Calculated properties

With r²SCAN+U and HSE06, we obtain for CrSO4·3H2O [Cc] a maximum TSM electromechanical coupling k² of 3.9 %, a highest transverse thin-film piezoelectric coefficient e$_{31}$,f of 0.24 C/m2 and a maximum piezoelectric energy-harvesting figure of merit (FOM) of 1.1 GPa.